DFT results

gas-phase dissociative electron attachment e⁻ + PtHMe3 → PtHMe2⁻ + CH3
functional: ωB97M-V//ωB97X-D3(BJ)
remark: not checked against measurements
thermochemical reaction threshold ΔE(0 K): -0.28 eV